DFT results

formula & space group & case & functional & result \\
\hline
TiAgAl2 & I-4m2 & (100) surface, 5.8 Å film & DFT-HSE06 & E_vac − EF 4.0 eV \\
PdPt₃Ge₂(110) slab & #26 & film 9.9 angstroms in thickness & HISS & calculated bandgap energy 0.0 eV \\